PBEsol at r2SCAN's lattice predicts that the C<sub>O</sub>–Si<sub>Hf</sub> pair in monoclinic HfO<sub>2</sub> (charge state +2, 3-fold coordinated O site, C1 symmetry) has a mean C–O distance (defect C to 2 O neighbours) of 1.445 angstrom and a mean Si–O distance (defect Si to 2 O neighbours) of 1.761 angstrom.